Computed values

Task: estimate the LAK ΔSCF on r2SCAN geometries result for a Hf atom (bonded to 6 O at 2.00 to 2.31 Å and 1 F at 2.08 Å; bonded to the added F; 3.2 Å into the amorphous HfO2 from the electrode's outer plane) at interstitial F (2.5 Å into the amorphous HfO2 from the electrode's outer plane) in a stack of amorphous HfO2 between TiN(001) electrodes with 5.2 more O per nm² (remark: atoms' shifts narrowly missed their lab check; one small model of the interface; the stack has a lower, rebuilt form; includes a wider rearrangement of the stack; atoms move off their sites; the oxide's binding energies are probably too high).
Answer: difference of the Hf 4f binding energy from that of gaseous HfF4 (the solid's counted from the Fermi level, and the gas's from the vacuum level) -8.74 eV

Task: estimate the r2SCAN ΔSCF result for a Hf atom (bonded to 4 O at 1.94 to 2.14 Å and 1 Pt at 2.63 Å; 2.3 Å into the amorphous HfO2 from the electrode's outer plane) in a stack of amorphous HfO2 between Pt(111) electrodes (remark: atoms' shifts narrowly missed their lab check; one small model of the interface; the stack has a lower, rebuilt form; the oxide's binding energies are probably too high).
Answer: difference of the Hf 4f binding energy from that of gaseous HfF4 (the solid's counted from the Fermi level, and the gas's from the vacuum level) -9.90 eV

Q: What does LAK ΔSCF on r2SCAN geometries give for a Hf atom (bonded to 5 O at 2.03 to 2.35 Å and 1 Al at 3.03 Å; bonded to the added O; 2.6 Å into the monoclinic HfO2(001) from the electrode's outer plane) at interstitial O (2.1 Å into the monoclinic HfO2(001) from the electrode's outer plane) in a stack of Ti₃AlC(001)/m-HfO₂(001)/Ti₃AlC(001) MIM structure (remark: atoms' shifts narrowly missed their lab check; one small model of the interface; includes a wider rearrangement of the stack; the stack's own moments are left out; a final state screened by an electron from the metal, up to 1 eV under the poorly screened one; the oxide's binding energies are probably too high)?
A: The difference of the Hf 4f binding energy from that of gaseous HfF4 (the solid's counted from the Fermi level, and the gas's from the vacuum level) is -8.80 eV.

Task: estimate the LAK ΔSCF on r2SCAN geometries result for a Hf atom (bonded to 4 O at 1.95 to 2.21 Å and 2 W at 2.87 to 3.38 Å; 2.7 Å into the amorphous HfO2 from the electrode's outer plane) in a stack of amorphous HfO₂ film between (110)-oriented tungsten electrodes (remark: atoms' shifts narrowly missed their lab check; one small model of the interface; the stack has a lower, rebuilt form; a final state screened by an electron from the metal, up to 1 eV under the poorly screened one; the oxide's binding energies are probably too high).
Answer: difference of the Hf 4f binding energy from that of gaseous HfF4 (the solid's counted from the Fermi level, and the gas's from the vacuum level) -9.58 eV

Q: What does PBEsol ΔSCF on r2SCAN geometries give for a Hf atom (bonded to 5 O at 1.94 to 2.17 Å; 2.9 Å into the monoclinic HfO2(001) from the electrode's outer plane) in a stack of TaN(001)/m-HfO₂(001)/TaN(001) MIM structure (remark: atoms' shifts narrowly missed their lab check; one small model of the interface; the stack has a lower, rebuilt form; a final state screened by an electron from the metal, up to 1 eV under the poorly screened one; the oxide's binding energies are probably too high)?
A: The difference of the Hf 4f binding energy from that of gaseous HfF4 (the solid's counted from the Fermi level, and the gas's from the vacuum level) is -8.70 eV.